{"formula": "Ni₂PtCo₃Fe₄", "sg": "#38", "xc": "MACE-MPA-0 (machine-learned potential)", "remark": "without LO-TO splitting", "highest zone-center phonon frequency [cm⁻¹]": 238}
{"formula": "CuZr₈", "sg": "#139", "xc": "PBEsol", "remark": "without LO-TO splitting", "highest zone-center phonon frequency [cm⁻¹]": 192}